DFT results

Formula, Case, Method, Remark, Result
unsupported (101) nanosheet comprising 7 cationic layers of m-Hf0.5Zr0.5O2 (P21/c), "Hf and Zr in alternate planes, bare", r²SCAN+rVV10, this method missed its lab check, "change from the bulk in the spacing between cation layers 1 and 2 (counted from the surface, mean of both faces) -26.8 %; change from the bulk in the spacing between cation layers 2 and 3 (counted from the surface, mean of both faces) 17.6 %; change from the bulk in the spacing between cation layers 3 and 4 (counted from the surface, mean of both faces) -1.9 %"
"freestanding (110)-oriented ZrO2 thin film 8 cation layers thick, cut from the ferroelectric orthorhombic Pca2_1 phase", "polar axis c, with 1 × (O added as a peroxide) on each face per 37 Å² cell", r²SCAN+rVV10, not checked against measurements, "change from the bulk in the spacing between cation layers 1 and 2 (counted from the surface, mean of both faces) -15.1 %; change from the bulk in the spacing between cation layers 2 and 3 (counted from the surface, mean of both faces) 4.3 %; change from the bulk in the spacing between cation layers 3 and 4 (counted from the surface, mean of both faces) -0.9 %; change from the bulk in the spacing between cation layers 4 and 5 (counted from the surface, mean of both faces) 0.3 %"
"freestanding (001)-oriented HfO2 thin film 4 cation layers thick, cut from the ferroelectric orthorhombic Pca2_1 phase", "polar axis c, in-plane lattice relaxed, with areas as cut, bare, faces named by its polarization as cut", r²SCAN+rVV10, "this method missed its lab check; the film left that phase as it relaxed, and what it became depends on the search", change from the bulk in the spacing between cation layers 1 and 2 (counted from the polarization's positive face) -1.2 %; change from the bulk in the spacing between cation layers 2 and 3 (counted from the polarization's positive face) 12.7 %; change from the bulk in the spacing between cation layers 3 and 4 (counted from the polarization's positive face) -1.2 %